ThCu2P2 (P-3m1) by r²SCAN -> best-axis power factor S²σ at optimal electron doping at 600 K for a relaxation time of 10 fs 55.9 μW/(cm K²), maximum p-type power factor along the best axis at 600 K (τ = 10 fs) 57.4 μW/(cm K²), m*_cond (n-type, n = 10²¹ cm⁻³, T = 600 K) 0.46 m_0, hole conductivity effective mass at p = 10²¹ cm⁻³ and 600 K 0.66 m_0, two-signed thermopower at 600 K 57 μV K⁻¹
CdI2-type HfS2 by r²SCAN -> best-axis power factor S²σ at optimal electron doping at 600 K for a relaxation time of 10 fs 113.9 μW/(cm K²), maximum p-type power factor along the best axis at 600 K (τ = 10 fs) 39.4 μW/(cm K²), m*_cond (n-type, n = 10²¹ cm⁻³, T = 600 K) 0.72 m_0, hole conductivity effective mass at p = 10²¹ cm⁻³ and 600 K 0.93 m_0, Fermi surface complexity factor at an electron concentration of 10²¹ cm⁻³ and 600 K 7.5, Nv*K* (p = 10²¹ cm⁻³, T = 600 K) 2.5
trigonal Cl1 Cu1 (P-3m1, #164), temperature: 600, doping: 21 by r²SCAN -> best-axis power factor S²σ at optimal electron doping at 600 K for a relaxation time of 10 fs 7.8 μW/(cm K²), hole conductivity effective mass at p = 10²¹ cm⁻³ and 600 K 15.33 m_0, Nv*K* (p = 10²¹ cm⁻³, T = 600 K) 0.6, maximum p-type power factor along the best axis at 600 K (τ = 10 fs) 20.1 μW/(cm K²)
rhombohedral Cl6 Pb1 Pt1 (R-3m, #166) by r²SCAN -> best-axis power factor S²σ at optimal electron doping at 600 K for a relaxation time of 10 fs 65.5 μW/(cm K²), maximum p-type power factor along the best axis at 600 K (τ = 10 fs) 73.4 μW/(cm K²), m*_cond (n-type, n = 10²¹ cm⁻³, T = 600 K) 0.65 m_0, hole conductivity effective mass at p = 10²¹ cm⁻³ and 600 K 3.75 m_0, Fermi surface complexity factor at an electron concentration of 10²¹ cm⁻³ and 600 K 5.0, Nv*K* (p = 10²¹ cm⁻³, T = 600 K) 1.2
kesterite Cu2ZnSnSe4 (I-4, #82) by r²SCAN -> best-axis power factor S²σ at optimal electron doping at 600 K for a relaxation time of 10 fs 16.0 μW/(cm K²), maximum p-type power factor along the best axis at 600 K (τ = 10 fs) 41.9 μW/(cm K²), inertial (conductivity) effective mass at 600 K with 10²⁰ electrons/cm³ 0.31 m_0, hole m*_cond at p = 10²⁰ cm⁻³ and 600 K 0.87 m_0, two-signed thermopower at 600 K -23 μV K⁻¹
hexagonal Ba1 Li1 P1 (P-6m2, #187) by r²SCAN -> best-axis power factor S²σ at optimal electron doping at 600 K for a relaxation time of 10 fs 80.0 μW/(cm K²), maximum p-type power factor along the best axis at 600 K (τ = 10 fs) 36.0 μW/(cm K²), inertial (conductivity) effective mass at 600 K with 10²⁰ electrons/cm³ 0.46 m_0, hole m*_cond at p = 10²⁰ cm⁻³ and 600 K 0.49 m_0, Fermi surface complexity factor at 600 K for an electron concentration of 10²⁰ cm⁻³ 2.3